{"formula": "the aqueous equilibrium [Ru(C5H7O2)(H2O)4]²⁺ + C5H7O2⁻ ⇌ [Ru(C5H7O2)2(H2O)2]⁺ + 2 H2O", "case": "ligand, in any protonation state: acetylacetonate", "xc": "ωB97M-V/SMD//B3LYP-D4 with 12 explicit outer waters", "remark": "this method missed its lab check; the method's mean absolute error on like measurements is 2.5 log units", "common logarithm of the equilibrium binding constant at 25 °C": 12.9, "ΔG°_rxn(25 °C) [kJ/mol]": -73.8}
{"formula": "ScCp2Cl adsorbed on Al/Sc-terminated Al3Sc(111) precovered with 15.3 Al per nm²", "case": "lateral cell area: 2.03 nm²", "xc": "r2SCAN+rVV10//rev-vdW-DF2", "remark": "the same calculation in rev-vdW-DF2 missed its lab check on clean surfaces; the surface itself rearranges; the layer rearranges into a higher form than its reference, and a lower one may exist; it binds differently on the clean surface", "weakening of adsorption relative to the clean surface (positive if weaker) [eV]": -0.16}
{"formula": "4H-SiC", "case": "defect pair of Al substituting for Si and Al substituting for Si, hh configuration (hexagonal Si site + hexagonal Si site), total magnetic moment 1 μB for q = -1 and 0 μB for q = -2", "xc": "HSE06", "remark": "the pair isn't bound at some charges; from an extrapolated curve; such barriers missed their lab check, and real ones can be far lower", "classical barrier for hole capture at charge state -2 (configuration-coordinate diagram) [eV]": 0.38}
{"formula": "cleavage of the Si–Ge bond by aqueous OH⁻ in the Si(GeH3)(OH)F-GeH3 cluster model of SiGe", "case": "extra explicit waters: 3, etchant: 1 M, mechanism: associative", "xc": "ωB97M-V/SMD//B3LYP-D4", "remark": "this method missed its lab check", "electronic energy of the entrance-channel complex relative to the separated-reactant asymptote [kJ/mol]": -90.7, "electronic energy of the first transition state (Si–O bond formation with 2 hydrogen transfers) with respect to the isolated reactants [kJ/mol]": -42.1, "electronic energy of formation of the first intermediate (adduct) from the isolated reactants [kJ/mol]": -100.6, "electronic energy of the second transition state (Si–Ge bond breaking) with respect to the isolated reactants [kJ/mol]": -92.3, "INT2 electronic energy relative to infinitely separated reactants (bond broken, new substituent on the central atom) [kJ/mol]": -114.6, "electronic energy ΔE of the third TS (transfer of H) measured from the isolated reactants [kJ/mol]": -93.5}
{"formula": "hexagonal La2O3", "case": "defect pair of F substituting for O and Hf substituting for La, energetically preferred configuration in each charge state", "xc": "HSE06", "remark": "not checked against measurements", "(+1/-1) charge transition level above the VBM [eV]": 4.78, "dε(+1/-1)/dP, referenced to the VBM [meV/GPa]": 14, "shift per unit pressure of the (+1/-1) trap depth measured from the conduction band edge, E_C − E_T [meV/GPa]": -8}
{"formula": "indium zinc oxide (amorphous, 1 In per 1 Zn)", "case": "O atom (of a hydroxyl; neighbours Zn at 2.07 Å (which has 4 O), Zn at 2.07 Å (4 O), Zn at 2.07 Å (4 O); H at 0.987 Å; 0.99 Å from the defect) at interstitial H (charge +1; as a hydroxyl; nearest metals Zn at 2.3 Å, Zn at 2.3 Å, Zn at 2.6 Å, Zn at 2.9 Å and In at 3.0 Å), broadened by 1 eV, energy scale aligned to the experimental peak of ZnO", "xc": "r2SCAN with half a core hole", "remark": "such values missed their lab check; a learned potential made the glass", "O K-edge absorption onset at a cross section of 0.25 Mb [eV]": 533.74, "O K-edge XAS intensity-weighted average energy (IWAE, 528–548 eV) [eV]": 540.09, "X-ray absorption peak energy E_p (O K edge, 1st of 2 peaks) [eV]": 539.1, "E_peak (O K-edge XAS, 2nd of 2 peaks) [eV]": 543.5}
{"formula": "clean Al(111) surface", "case": "C atom (in C6H7; bonded to 3 C, and to Al of the surface) of reacted Pt(MeCp)Me3 (split into C3H9Pt (on Al) and C6H7 (on Al)), θ = 0.91 nm⁻²", "xc": "RPBE ΔSCF on r2SCAN+rVV10 geometries", "remark": "not checked against measurements; other products may be lower; a charge-transfer final state, so the main line may lie higher", "core-level C 1s binding-energy shift (relative to C bonded to 3 C and Pt in gaseous Pt(MeCp)Me3, after adding the adsorbate-free surface's work function) [eV]": -1.41}
{"formula": "In-Ga-Zn oxide (amorphous, 2:3:1 metal atomic ratio)", "case": "O atom (neighbours Ga at 1.85 Å (which has 4 O), In at 2.09 Å (5 O), In at 2.14 Å (4 O); 2.57 Å from the defect) at an O vacancy (charge +2; the missing O was bonded to 3 In; nearest metals In at 2.2 Å, In at 2.4 Å, In at 2.7 Å, Ga at 2.8 Å and Zn at 3.3 Å), broadened by 1 eV, energy scale aligned to the experimental peak of ZnO", "xc": "r2SCAN with half a core hole", "remark": "such values missed their lab check; a learned potential made the glass", "O K-edge absorption onset at a cross section of 0.25 Mb [eV]": 531.80, "O K-edge XAS intensity-weighted average energy (IWAE, 528–548 eV) [eV]": 538.56, "X-ray absorption peak energy E_p (O K edge, 1st of 3 peaks) [eV]": 534.8, "E_peak (O K-edge XAS, 2nd of 3 peaks) [eV]": 537.3, "O K-edge XANES peak position (peak 3 of 3) [eV]": 540.3}
{"formula": "the reaction Rh(C2H4)2(acac)* → Rh(CH3C(O)CHC(CH2)O)(C2H4)2* + H* on Rh(211) precovered with 5.6 Al per nm²", "case": "1.78 nm² cell, acac: acetylacetonate", "xc": "RPBE//rev-vdW-DF2", "E_TS relative to the gas-phase reactant [eV]": 0.56}
{"formula": "Ge(111):F with one F per top Ge", "case": "etch step (*Ge)3GeF + H2O(g) → (*Ge)2GeF(OH) + *GeH (H2O breaking the Ge-Ge back bond), A = 1.25 nm² per surface cell", "xc": "HSE06-D3(BJ)//r2SCAN+rVV10", "remark": "r2SCAN+rVV10 missed its lab check on barriers", "E_a from the adsorbed state [eV]": 2.01, "transition-state energy relative to the separated reactants [eV]": 1.55, "energy barrier for the back reaction [eV]": 0.88}
{"formula": "wurtzite AlN alloyed with Be and Ge at 25% and 25% of the cation sites, respectively", "case": "zero stress, single Al24Be12Ge12N48 SQS, homogeneous polarization switching via the nonpolar h-BN-like phase", "xc": "LDA", "remark": "not checked against measurements", "energy barrier to polarisation reversal, ΔE_b [meV per formula unit]": 349.0, "E_reversed − E_initial (dopants fixed in place) [meV per formula unit]": 7.7, "spontaneous polarisation along c, taken as half the switched charge [μC/cm²]": 145.6}
{"formula": "a-InGaZnO4 model prepared by cooling at 3 K/ps", "case": "O atom (neighbours Ga at 1.81 Å (which has 4 O), In at 2.15 Å (5 O), In at 2.17 Å (7 O)), pristine, quenched model 6, 1 eV broadening, energies calibrated against the measured ZnO peak", "xc": "LAK with a full core hole on r2SCAN geometries", "remark": "not checked against measurements; a learned potential made the glass", "O K-edge XANES peak height (absolute cross section, peak 1 of 3) [Mb]": 0.99, "O K-edge XANES peak height (absolute cross section, 2nd of 3 peaks) [Mb]": 0.65, "σ_abs at the 3rd of 3 O K-edge peaks [Mb]": 0.39}
{"formula": "gallium zinc oxide (amorphous, 2 Ga per 1 Zn)", "case": "O atom (bonded to 2 Ga and 2 Zn; 2.77 Å from the defect) at interstitial H (charge +1; as a hydroxyl; nearest metals Zn at 2.3 Å, Ga at 2.4 Å, Ga at 2.9 Å, Zn at 3.0 Å and Ga at 3.1 Å)", "xc": "r²SCAN", "remark": "such values missed their lab check; a learned potential made the glass; includes a lasting rearrangement of the glass", "NQCC C_Q for ¹⁷O [MHz]": 2.36, "electric-field-gradient (EFG) asymmetry η": 0.39}
{"formula": "gallium zinc oxide (amorphous, 1 Ga per 5 Zn)", "case": "Zn atom (bonded to 4 O; 2.56 Å from the defect) at an O vacancy (charge 0; the missing O was bonded to 1 Ga and 3 Zn; nearest metals Ga at 1.6 Å, Zn at 1.7 Å, Zn at 2.6 Å, Zn at 2.8 Å and Ga at 3.2 Å)", "xc": "r²SCAN", "remark": "such values missed their lab check; a learned potential made the glass", "C_Q(⁶⁷Zn) [MHz]": 34.6, "electric-field-gradient (EFG) asymmetry η": 0.38}
{"formula": "glassy GeSe", "case": "reaction Ge-Ge + H2 → Ge-H + H-Ge of one molecule with one Ge-Ge bond, at one 2.65 Å bond picked for a low transition state, with the attacked Ge bonded to 2 Se and 2 Ge, and the leaving Ge to 2 Se and 2 Ge at angles of 92°, 114° and 116° to the bond, at the transition state", "xc": "r2SCAN+rVV10", "remark": "a learned potential made the glass", "imaginary normal-mode frequency with the remainder of the glass matrix immobilized [1/cm]": 75, "internuclear distance r(Ge–Ge), attacked atom to leaving atom [Å]": 4.16, "r(Ge_attacked–H_mol) for the molecule's attacking atom [Å]": 2.18, "distance between the molecule's attacking and transferred hydrogen atoms [Å]": 0.80, "Ge(leaving)–H(transferred) distance [Å]": 2.11}
{"formula": "third transition state in the aqueous cleavage of the Si-O bond of SiF3-OAl(OH)2(H2O) (a cluster model of a silicate of Al) by HF with H3O⁺", "case": "3 further explicit waters, etchant at 1 mol/L, its parts already together, associative path; at this point: Si-O forms", "xc": "ωB97M-V/SMD//B3LYP-D4", "WBI of the Si–O bond to the leaving group": 0.57, "IAO partial charge of the central Si [e]": 2.06, "IAO charge on the leaving O [e]": -0.83, "Wiberg bond order of the Si–O bond being formed": 0.05}
{"formula": "In-Ga-Zn oxide (amorphous, 2:1:2 metal atomic ratio)", "case": "O atom (bonded to 3 In and 1 Zn; 3.00 Å from the defect) at interstitial H (charge -1; as H on metal; nearest metals Ga at 1.6 Å, Ga at 1.9 Å, Zn at 3.1 Å, In at 3.1 Å and Ga at 3.4 Å)", "xc": "HSE06 on r2SCAN geometries", "remark": "such values missed their lab check; a learned potential made the glass; usually not the lowest form at this charge; includes a lasting rearrangement of the glass; the sign means little, as η is near 1", "NQCC C_Q for ¹⁷O [MHz]": 2.66}
{"formula": "monoclinic ZrO2", "case": "defect pair of C substituting for O and Cl substituting for O, charge -2, spin 1/2, on the O site with 4 Zr at a mean 2.21 Å and the O site with 3 Zr at a mean 2.09 Å, about C1 symmetry, nucleus: Zr with 7 O at 2.02 to 2.31 Å, 3.27 Å from the atom with the most spin", "xc": "r2SCAN on HSE06 geometries", "remark": "not checked against measurements", "⁹¹Zr quadrupole coupling constant C_Q [MHz]": -19.9}
{"formula": "clean (100) surface of TiN", "case": "B atom (in B2H5; bonded to 4 H and B) of the adsorbed product of the step B2H6 → H* + B2H5* (B2H6 dissociates at its B-H bond), θ = 0.86 nm⁻²", "xc": "RPBE ΔSCF on r2SCAN+rVV10 geometries", "remark": "its lab check passed, but had no case like this; the product may have lower forms", "BE(B 1s) relative to the Fermi edge with single-line experimental calibration [eV]": 189.98}
{"formula": "glassy SrTiO3", "case": "reaction Sr-O + H2 → Sr-H + H-O of one molecule with one Sr-O bond, site picked for a low product: 2.47 Å bond, attacked Sr coordinated by 8 O, leaving O coordinated by 1 Ti and 2 Sr at 102°, 117° to the bond", "xc": "transition-state theory on r2SCAN+rVV10", "remark": "not checked against measurements; a learned potential made the glass; other bonds change too; may be several orders of magnitude too high; the search is unsure in glasses with a metal; reducing the cations instead may be far more favourable; the attacked bond doesn't fully break; a higher saddle may lie on the way; no tunnelling or back reaction", "log10 of the reaction rate constant k in s⁻¹ at 25 °C, starting from the molecular precursor state beside the bond": 5.7, "common logarithm of the rate per bond in s⁻¹ at sorption equilibrium with 1 bar of gas at 25 °C": -7.6}
{"formula": "SiO2/Si0.75Ge0.25(110) strained to Si", "case": "Si dangling bond (backed by two O and one Si) with P in place of the Si (charge 0; 1.5 Å into the amorphous SiO2 from the interface; nearest its centre are P at 0.0 Å, O at 1.6 Å and O at 1.6 Å) in a stack", "xc": "PBEsol on HSE06 geometries", "remark": "atoms' shifts narrowly missed their lab check; one small model of the interface", "mean defect-induced chemical shift of the oxygen 1s binding energy (initial state, 2 atoms at 1.6 Å from the defect centre) [eV]": 0.49, "initial-state shift in the 2p binding energy of one silicon atom caused by the defect centered 2.3 Å away [eV]": 0.13, "mean defect-induced chemical shift of the silicon 2p binding energy (initial state, 2 atoms at 3.1 Å from the defect centre) [eV]": 0.19, "mean defect-induced chemical shift of the oxygen 1s binding energy (initial state, 2 atoms at 3.5 Å from the defect centre) [eV]": -0.01, "mean defect-induced chemical shift of the silicon 2p binding energy (initial state, 2 atoms at 3.6 Å from the defect centre) [eV]": 0.01, "initial-state O 1s core-level shift (CLS) in binding energy due to the defect for a single atom at 3.7 Å from its centre (lower in value of 2 inequivalent sites there) [eV]": 0.00}
{"formula": "oxygen ingress at the stepped (211) face of iridium", "case": "5.5 at./nm² of adsorbed O (4 per simulation cell), surface-to-subsurface migration of the weakest-bound atom between its most stable sites, final depth up to 2.15 Å, others as surface spectators", "xc": "rev-vdW-DF2", "remark": "not checked against measurements; the highest saddle may be that of a move along the surface; the saddle leads to a state with a displaced host atom", "overall activation energy (no ZPE) [eV]": 2.15}
{"formula": "interstitial H near the interface of Al2O3 on In0.5Ga0.5As(110)", "case": "8.0 Å into the In0.5Ga0.5As from interface 2, the lower (110) face of In0.5Ga0.5As against Al2O3, bonded to 1 As at charge +1, bonded to 1 Ga at charge -1", "xc": "TASK", "remark": "one site in one model; one charge is only metastable; the same calculation in HSE06 missed its lab check", "trap energy E_T − E_V for the +1/0 transition, with respect to the In0.5Ga0.5As valence band [eV]": 1.05}
{"formula": "interstitial silicon near the interface of SiO2 on Si3N4", "case": "located 2.3 Å inside the amorphous Si3N4 layer from interface 1, coordinated by 2 N at charge +2 and by 1 N + 3 Si at charge -2", "xc": "TASK", "remark": "one site in one model; includes a wider rearrangement of the stack; the defect moves or rebonds away from this site; not converged with the cell's size; the same calculation in HSE06 missed its lab check", "Hubbard U of the defect level, U_eff, with q = -1 as the middle charge state [eV]": 0.75}
{"formula": "Nb–O bond cleavage in NbO(OH)2-ONbO(OH)2 (a cluster model of Nb2O5) by F⁻ in aqueous solution", "case": "explicit solvation by 3 further H2O, 1 mol dm⁻³ etchant, mechanism in which the metal first coordinates the new ligand", "xc": "r2SCAN-D4/SMD//B3LYP-D4", "remark": "this method missed its lab check; the change with temperature is unreliable; rough, as its top isn't a saddle; the metal has fewer neighbors than in many solids, so may react far more easily than its film; the metal may hold too few waters; ωB97M-V's barriers on metals are below measured ones; forms with a further bridge, which can be much lower, were left out", "per-bond log10 TST rate (rate in s⁻¹) for 1 M etchant at T = 80 °C": 6.6}
{"formula": "non-crystalline Ru48W12C40", "case": "melt-quench model", "xc": "r2SCAN on PBEsol geometries", "remark": "some light atoms bonded to each other; a learned potential made the glass", "approximate fraction of the projected DOS at the Fermi energy on Ru atoms [%]": 80, "approximate fraction of the projected DOS at the Fermi energy on W atoms [%]": 14, "approximate fraction of the projected DOS at the Fermi energy on C atoms [%]": 6}
{"formula": "SiH3(ads) on NiSi2(111) (Si-term., 5.2 CH2CHCH2/nm² preadsorbed)", "case": "lateral cell area: 1.15 nm²", "xc": "rev-vdW-DF2", "remark": "the surface itself rearranges; the layer has a lower arrangement that the search missed; the search may have missed a lower arrangement of the layer", "d_min(Si_ads-Si_surf) [Å]": 2.38, "longest silicon-hydrogen bond length in the adsorbate [Å]": 1.50}
{"formula": "PbZrO3", "sg": "No. 55", "case": "Er substituting for Pb, Wyckoff position 4h, coordinated by 8 O at 2.73 Å on average", "xc": "DD-RSH-CAM", "remark": "this charge state isn't settled", "distance between Er and its nearest neighbor O in the +1 charge state [Å]": 2.29, "Er off-site displacement, q = +1 [Å]": 0.11, "distance between Er and its nearest neighbor O in the -1 charge state [Å]": 2.26, "Er off-site displacement, q = -1 [Å]": 0.23}
{"formula": "hydroxylated α-cristobalite SiO2(101) (single silanols, 4.9 OH/nm²)", "case": "band of the Si-O stretch of O bonded to Hf and Si (mixed with the symmetric Hf-O stretch of O bonded to Hf and Si; the higher in wavenumber of 2 such; one mode per cell) at the reacting site after the step Hf-O-H* + SiH3(NiPr2) → Hf-O-SiH3* + HNiPr2 (earlier: HfCl4 binds at O-H and loses Cl as HCl, then H2O replaces the grafted group's Cl with OH, releasing HCl (three times)), A_cell = 1.6 nm²", "xc": "rev-vdW-DF2", "remark": "not checked against measurements; the product may have lower forms", "infrared band strength per cell for out-of-plane polarisation [km/mol]": 9.9}
{"formula": "V_O defect in the interface region of a-La2O3 on a-HfO2", "case": "d = 3.2 Å from interface 1 into a-HfO2, local coordination 4 × Hf, E_F = E_V (a-La2O3), μ ref. O2 molecule", "xc": "HSE06", "remark": "one site in one model; the defect moves or rebonds away from this site; not converged with the cell's size; a lower structure may be missing; not checked against measurements", "formation energy (q = +2) [eV]": -1.83}
{"formula": "zinc blende AlN co-doped with 8.33% Zn and 8.33% Ge on the cation sites", "case": "cell and ions relaxed to zero stress, single Al40Zn4Ge4N48 SQS cell", "xc": "r2SCAN+rVV10", "effective coordination number around Al": 4.0, "mean bond length of aluminum atoms [Å]": 1.888, "effective coordination number around Ge": 4.0, "mean bond length of germanium atoms [Å]": 1.874, "effective coordination number around Zn": 4.0, "mean bond length of zinc atoms [Å]": 2.015}
{"formula": "freestanding (011)-oriented HfO2 thin film 8 cation layers thick, cut from the ferroelectric orthorhombic Pca2_1 phase", "case": "c-axis polarization, 1 H2O added to each side of the slab, in-plane cell area 37 Å²", "xc": "LDA on r2SCAN+rVV10 geometries", "remark": "the same calculation in r2SCAN+rVV10 missed its lab check; includes the effect of the field from its faces' net charge; the bare film is only metastable; it may have no barrier to the lower form; only metastable", "total-energy change on adsorption per H2O added to the pristine slab (negative if stabilizing) [eV]": -2.210}